crystal, space group, functional, theoretical minimum direct energy gap [eV]
NbSbO5, P4/n, HSE06 hybrid DFT, 4.263